r2SCAN+rVV10 run on Ba2Zn (I4/mmm) finished: number of electrons in occupied 5p states per Ba atom = 6.0, centroid of the occupied Ba 5p PDOS (EF = 0) = -14.31 eV, number of electrons in occupied 3d states per Zn atom = 10, centroid of the occupied Zn 3d PDOS (EF = 0) = -7.14 eV
r2SCAN+rVV10 run on C18H17N3O2 (P-1) finished: number of electrons in occupied 2p states per N atom = 3.0, occupied N 2p band center relative to the valence band maximum = -4.26 eV
r2SCAN run on Ta5Nb5Si6 (Cm) finished: number of electrons in occupied 5d states per Ta atom = 4.1, centroid of the occupied Ta 5d PDOS (EF = 0) = -2.53 eV, number of electrons in occupied 4d states per Nb atom = 4.4, centroid of the occupied Nb 4d PDOS (EF = 0) = -2.44 eV, number of electrons in occupied 3p states per Si atom = 2.9, centroid of the occupied Si 3p PDOS (EF = 0) = -3.79 eV
r2SCAN run on Hf2ZrS (Cmcm) finished: number of electrons in occupied 5d states per Hf atom = 3.2, centroid of the occupied Hf 5d PDOS (EF = 0) = -2.16 eV, number of electrons in occupied 4d states per Zr atom = 3.1, centroid of the occupied Zr 4d PDOS (EF = 0) = -1.85 eV, number of electrons in occupied 3p states per S atom = 4.4, centroid of the occupied S 3p PDOS (EF = 0) = -6.36 eV
r2SCAN run on eta-Mo4Ni2C finished: number of electrons in occupied 4d states per Mo atom = 5.2, centroid of the occupied Mo 4d PDOS (EF = 0) = -3.12 eV, number of electrons in occupied 3d states per Ni atom = 8.7, centroid of the occupied Ni 3d PDOS (EF = 0) = -2.56 eV, number of electrons in occupied 2p states per C atom = 3.2, centroid of the occupied C 2p PDOS (EF = 0) = -5.20 eV
r2SCAN run on Zr4Ti3Co2 (C2/m) finished: number of electrons in occupied 4d states per Zr atom = 3.2, centroid of the occupied Zr 4d PDOS (EF = 0) = -1.53 eV, number of electrons in occupied 3d states per Ti atom = 2.9, centroid of the occupied Ti 3d PDOS (EF = 0) = -1.62 eV, number of electrons in occupied 3d states per Co atom = 7.9, centroid of the occupied Co 3d PDOS (EF = 0) = -2.25 eV
r2SCAN run on LaNiPd (P-6m2) finished: number of electrons in occupied 5d states per La atom = 2.1, centroid of the occupied La 5d PDOS (EF = 0) = -2.53 eV, number of electrons in occupied 4f states per La atom = 0.2, centroid of the occupied La 4f PDOS (EF = 0) = -2.07 eV, number of electrons in occupied 3d states per Ni atom = 8.9, centroid of the occupied Ni 3d PDOS (EF = 0) = -1.59 eV
r2SCAN run on YZnIn (P-6m2) finished: number of electrons in occupied 5p states per In atom = 2.8, centroid of the occupied In 5p PDOS (EF = 0) = -2.40 eV
r2SCAN+U+rVV10 run on VI2·2H2O (P-1) finished: number of electrons in occupied 5p states per I atom = 5.5, occupied I 5p band center relative to the valence band maximum = -2.50 eV
r2SCAN run on Ir3Te4Se2 (C2/m) finished: number of electrons in occupied 4p states per Se atom = 4.2, centroid of the occupied Se 4p PDOS (EF = 0) = -4.38 eV
r2SCAN+rVV10 run on C14H12CuN6O2S2 (P-1) finished: number of electrons in occupied 3d states per Cu atom = 9.2, occupied Cu 3d band center relative to the valence band maximum = -2.75 eV, number of electrons in occupied 2p states per C atom = 2.4, occupied C 2p band center relative to the valence band maximum = -5.47 eV, number of electrons in occupied 2p states per O atom = 4.7, occupied O 2p band center relative to the valence band maximum = -4.71 eV
r2SCAN+U run on Ce4NbO10 (R-3m) finished: number of electrons in occupied 5d states per Ce atom = 1.3, centroid of the occupied Ce 5d PDOS (EF = 0) = -4.86 eV, number of electrons in occupied 4f states per Ce atom = 0.9, centroid of the occupied Ce 4f PDOS (EF = 0) = -2.55 eV, number of electrons in occupied 4d states per Nb atom = 2.5, centroid of the occupied Nb 4d PDOS (EF = 0) = -5.50 eV
r2SCAN+U run on Ca2CuTcO6 (P21/c) finished: number of electrons in occupied 3d states per Cu atom = 9.2, occupied Cu 3d band center relative to the valence band maximum = -4.16 eV, number of electrons in occupied 4d states per Tc atom = 4.4, occupied Tc 4d band center relative to the valence band maximum = -5.71 eV, number of electrons in occupied 2p states per O atom = 5.0, occupied O 2p band center relative to the valence band maximum = -3.76 eV
r2SCAN run on Rh3Sn2Sb2 (P2_1/c) finished: number of electrons in occupied 4d states per Rh atom = 8.5, centroid of the occupied Rh 4d PDOS (EF = 0) = -2.76 eV, number of electrons in occupied 5s states per Sn atom = 1.5, centroid of the occupied Sn 5s PDOS (EF = 0) = -7.40 eV, number of electrons in occupied 5p states per Sn atom = 2.4, centroid of the occupied Sn 5p PDOS (EF = 0) = -3.09 eV
r2SCAN run on ScCo2RhB (P4/mmm) finished: number of electrons in occupied 3d states per Sc atom = 1.8, centroid of the occupied Sc 3d PDOS (EF = 0) = -2.60 eV, number of electrons in occupied 3d states per Co atom = 7.8, centroid of the occupied Co 3d PDOS (EF = 0) = -2.21 eV, number of electrons in occupied 4d states per Rh atom = 8.3, centroid of the occupied Rh 4d PDOS (EF = 0) = -3.39 eV
r2SCAN run on HfTiRuIr (F-43m) finished: number of electrons in occupied 5d states per Ir atom = 7.9, centroid of the occupied Ir 5d PDOS (EF = 0) = -4.10 eV
r2SCAN run on Mo2GaB (P6_3/mmc) finished: number of electrons in occupied 4d states per Mo atom = 5.2, centroid of the occupied Mo 4d PDOS (EF = 0) = -3.05 eV, number of electrons in occupied 4s states per Ga atom = 1.1, centroid of the occupied Ga 4s PDOS (EF = 0) = -6.63 eV, number of electrons in occupied 4p states per Ga atom = 2.0, centroid of the occupied Ga 4p PDOS (EF = 0) = -3.25 eV
r2SCAN+rVV10 run on CsKWS4 (P21/m) finished: number of electrons in occupied 5p states per Cs atom = 6.0, occupied Cs 5p band center relative to the valence band maximum = -7.29 eV, number of electrons in occupied 3p states per K atom = 6.0, occupied K 3p band center relative to the valence band maximum = -12.78 eV, number of electrons in occupied 5d states per W atom = 4.6, number of electrons in occupied 3p states per S atom = 4.7
r2SCAN+U run on BiMnO4 (I41/a) finished: number of electrons in occupied 6s states per Bi atom = 1.8, occupied Bi 6s band center relative to the valence band maximum = -8.70 eV, number of electrons in occupied 6p states per Bi atom = 1.1, occupied Bi 6p band center relative to the valence band maximum = -4.78 eV, number of electrons in occupied 3d states per Mn atom = 4.8, occupied Mn 3d band center relative to the valence band maximum = -4.53 eV
r2SCAN+rVV10 run on Y2PI2 (P-3m1) finished: number of electrons in occupied 4d states per Y atom = 2.1, number of electrons in occupied 3p states per P atom = 4.0, centroid of the occupied P 3p PDOS (EF = 0) = -3.37 eV, number of electrons in occupied 5p states per I atom = 5.3, centroid of the occupied I 5p PDOS (EF = 0) = -4.21 eV
r2SCAN+rVV10 run on C19H16O3 (P-1) finished: number of electrons in occupied 2p states per C atom = 2.8, occupied C 2p band center relative to the valence band maximum = -4.76 eV, number of electrons in occupied 1s states per H atom = 0.7, occupied H 1s band center relative to the valence band maximum = -5.37 eV, number of electrons in occupied 2p states per O atom = 4.5, occupied O 2p band center relative to the valence band maximum = -3.75 eV
r2SCAN+U run on CaFe5O7 (P21/m) finished: number of electrons in occupied 3d states per Fe atom = 6.0, occupied Fe 3d band center relative to the valence band maximum = -4.85 eV, number of electrons in occupied 2p states per O atom = 5.2, occupied O 2p band center relative to the valence band maximum = -4.17 eV
r2SCAN run on GdGa2 (P6/mmm) finished: number of electrons in occupied 5d states per Gd atom = 2.0, centroid of the occupied Gd 5d PDOS (EF = 0) = -2.01 eV, number of electrons in occupied 4f states per Gd atom = 7.0, centroid of the occupied Gd 4f PDOS (EF = 0) = -5.45 eV, number of electrons in occupied 4s states per Ga atom = 0.9, centroid of the occupied Ga 4s PDOS (EF = 0) = -7.12 eV
r2SCAN run on LaCu4Al2 (I4/mmm) finished: number of electrons in occupied 3p states per Al atom = 2.6, centroid of the occupied Al 3p PDOS (EF = 0) = -3.49 eV
r2SCAN run on PdS (P42/mmc) finished: number of electrons in occupied 4d states per Pd atom = 8.9, centroid of the occupied Pd 4d PDOS (EF = 0) = -2.63 eV, number of electrons in occupied 3p states per S atom = 4.5, centroid of the occupied S 3p PDOS (EF = 0) = -3.74 eV
r2SCAN run on Y3Ni7Zn2 (R-3m) finished: number of electrons in occupied 4d states per Y atom = 2.4, centroid of the occupied Y 4d PDOS (EF = 0) = -2.54 eV, number of electrons in occupied 3d states per Ni atom = 8.9, centroid of the occupied Ni 3d PDOS (EF = 0) = -1.89 eV, number of electrons in occupied 3d states per Zn atom = 9.9, centroid of the occupied Zn 3d PDOS (EF = 0) = -7.53 eV
r2SCAN run on BaCoGe2 (Cmcm) finished: number of electrons in occupied 5p states per Ba atom = 6.0, centroid of the occupied Ba 5p PDOS (EF = 0) = -13.11 eV, number of electrons in occupied 3d states per Co atom = 7.8, centroid of the occupied Co 3d PDOS (EF = 0) = -1.99 eV, number of electrons in occupied 4s states per Ge atom = 1.6, centroid of the occupied Ge 4s PDOS (EF = 0) = -8.22 eV
r2SCAN run on Cs2HfMo3O12 (C2/c) finished: number of electrons in occupied 5p states per Cs atom = 6.0, occupied Cs 5p band center relative to the valence band maximum = -5.42 eV, number of electrons in occupied 5d states per Hf atom = 1.6, occupied Hf 5d band center relative to the valence band maximum = -3.02 eV, number of electrons in occupied 4d states per Mo atom = 3.4, occupied Mo 4d band center relative to the valence band maximum = -3.36 eV
r2SCAN run on Hf6RhSb2 (P-62m) finished: number of electrons in occupied 5d states per Hf atom = 3.1, centroid of the occupied Hf 5d PDOS (EF = 0) = -2.03 eV, number of electrons in occupied 4d states per Rh atom = 8.2, centroid of the occupied Rh 4d PDOS (EF = 0) = -3.46 eV, number of electrons in occupied 5s states per Sb atom = 1.4, centroid of the occupied Sb 5s PDOS (EF = 0) = -10.58 eV
r2SCAN run on PaNiBN (P4/nmm) finished: number of electrons in occupied 6d states per Pa atom = 2.5, centroid of the occupied Pa 6d PDOS (EF = 0) = -4.00 eV, number of electrons in occupied 5f states per Pa atom = 1.6, centroid of the occupied Pa 5f PDOS (EF = 0) = -1.94 eV, number of electrons in occupied 3d states per Ni atom = 8.6, centroid of the occupied Ni 3d PDOS (EF = 0) = -2.81 eV
r2SCAN run on Nb3B4 (Immm) finished: number of electrons in occupied 4d states per Nb atom = 4.1, centroid of the occupied Nb 4d PDOS (EF = 0) = -3.65 eV, number of electrons in occupied 2p states per B atom = 2.5, centroid of the occupied B 2p PDOS (EF = 0) = -5.22 eV
r2SCAN run on Ba2Co2Ge2N (P-1) finished: number of electrons in occupied 4p states per Ge atom = 3.3, centroid of the occupied Ge 4p PDOS (EF = 0) = -2.53 eV, number of electrons in occupied 2p states per N atom = 4.2, centroid of the occupied N 2p PDOS (EF = 0) = -4.64 eV